Computed values

Mo-decorated Σ3(112)/[1-10] STGB in fcc-Ir, solute coverage 1.38 atoms/nm² by DFT-PBEsol (remark: the same calculation in r2SCAN missed its lab check; the solute's site lies off the boundary plane) => segregation energy at the most favorable segregation site, referenced to the lowest-energy bulk Ir site (negative means segregation is favorable) 0.08 eV